Calculated properties

formula  space group  system  theory  remark  result  experiment
gaseous NbF3  -  -  ωB97M(2)//PBE0-D3(BJ)  a ground state's spin is unsure  EBS − ET (broken-symmetry singlet vs triplet) 10.4 kJ mol⁻¹  -
dehydrated amorphous SiO2 with strained, exposed Si sites and 1.4 free OH/nm²  -  N atom (bonded to H, N and C) of intact adsorbed benzotriazole, coverage 0.69 per nm²  PBEsol ΔSCF on r²SCAN+rVV10 geometries  its lab check passed, but had no case like this; one small patch, and a learned potential made the glass; the surface is metastable, as it has a lower form; less sure, as electrons probably drifted into a level that the hole pulls down  N 1s BE (vs. E_vac of the adsorbate-free surface, one-point calibration to experiment) 408.68 eV  -
anatase TiO2 (110) (bulk I41/amd, free-standing slab, 6 cation layers)  -  bare  LDA on r²SCAN+rVV10 geometries  not checked against measurements; these methods wrongly put other TiO2 phases below rutile  energy relative to bulk rutile (P42/mnm) 689.3 meV per cation; bulk energy difference ΔE (parent crystal minus P42/mnm rutile) -35.8 meV per cation  -
gas-phase reaction ZrF4 + H2O → ZrF3(OH) + HF  -  -  ωB97M-V//PBE0-D3(BJ)  not checked against measurements  enthalpy change of the reaction at 298 K 42.1 kJ mol⁻¹; reaction free energy at 298 K and 1 bar 38 kJ mol⁻¹; reaction free energy at 500 K and 1 bar 35 kJ mol⁻¹; reaction free energy at 700 K and 1 bar 31 kJ mol⁻¹  -
Mo  Im-3m  random distribution of interstitial oxygen, 12.0 per 100 lattice sites  r²SCAN on PBEsol geometries  -  approximate Mo share of the projected DOS at the Fermi level 98 %; approximate O share of the projected DOS at the Fermi level 2 %  -
diamond cubic Si  Fd-3m  substitutional Ti impurity (TiSi), net spin 0 μB at charge 0 and 1 μB at charge -1  HSE06  -  charge-state transition level (0/-1) referenced to the VBM 0.95 eV; charge-state transition level (0/-1) under the CBM 0.19 eV  Si (Fd-3m): defect level above the valence band 0.26 eV (for Ti, acceptor), defect level below the conduction band 0.09 eV (single crystal, for Ti, acceptor, -/0, DLTS)
Zn-Hf co-doped wurtzite AlN with 8.33% Zn and 8.33% Hf on the cation sites  -  (0001) film at -1% biaxial strain, one quasi-random Al40Zn4Hf4N48 cell, single domain  LDA  not checked against measurements  e33 1.73 C/m2; e31 -0.78 C/m2; e15 -0.42 C/m2; effective piezoelectric stress coefficient e31,f of a clamped film -1.42 C/m2  -
gas-phase dissociative electron attachment e⁻ + Sn(NMe2) → Sn⁻ + NMe2  -  -  B2GP-PLYP-D3(BJ)//ωB97X-D3(BJ)  not checked against measurements  thermodynamic threshold (T = 0 K) 1.49 eV  -